First-principles data

Task: estimate the r2SCAN result for YZr<sub>2</sub>InN in P4/mmm, No. 123.
Answer: bare plasma frequency ω<sub>pl</sub> 3.49 eV, √⟨v_F²⟩ 3.52 ×10⁵ m/s, ρλ 15.5 ×10⁻¹⁶ Ω m², plasma frequency along the direction where it is lowest 3.34 eV, plasma frequency along the direction where it is highest 3.77 eV and ρλ product along the best axis 13.0 ×10⁻¹⁶ Ω m²